Compound	Space group	Case	Functional	Remark	Result
wurtzite CdS	P63mc	interstitial Mn	r2SCAN+rVV10	a lower state may be missing	unpaired electrons (charge +2) 5; unpaired electrons (charge +1) 4; local moment on the Mn atom (charge +2, in its PAW sphere) 4.39 μB; local moment on the Mn atom (charge +1, in its PAW sphere) 3.83 μB
zircon-type hafnium silicate	-	Si-site Sc	r2SCAN	the spin is unsure	unpaired electrons (charge +2) 1; unpaired electrons (charge +1) 0.0; unpaired electrons (charge -1) 0.0
zirconium silicate	I41/amd	W at an interstitial site	r2SCAN	the spin is unsure; a lower state may be missing	unpaired electrons (charge +4) 0.0
ordered Hf0.5Zr0.5O2	Cmmm	Zr-site Re	r2SCAN	the spin is unsure	unpaired electrons (charge +3) 0.0; unpaired electrons (charge +2) 1; unpaired electrons (charge +1) 2; unpaired electrons (charge 0) 3; unpaired electrons (charge -1) 2; unpaired electrons (charge -2) 1
rhombohedral bismuth selenide	-	Bi-site Ir	r2SCAN+rVV10	the spin is unsure	unpaired electrons (charge +1) 1; unpaired electrons (charge 0) 0.0; local moment on the Ir atom (charge +1, in its PAW sphere) 0.28 μB
ordered In0.25Al0.75P	P-43m	In-site Li, atomically ordered alloy	r2SCAN	the spin is unsure	unpaired electrons (charge 0) 2; unpaired electrons (charge -1) 1; unpaired electrons (charge -2) 0.0
ordered PbZr0.5Ti0.5O3	R3m	Pb-site Cr, site 3a, first coordination shell 9 × O, average site–O distance 2.77 Å	r2SCAN	a lower state may be missing	unpaired electrons (charge +4) 0.0; unpaired electrons (charge +3) 1; unpaired electrons (charge +1) 3; unpaired electrons (charge 0) 4; unpaired electrons (charge -1) 3; local moment on the Cr atom (charge +3, in its PAW sphere) 1.05 μB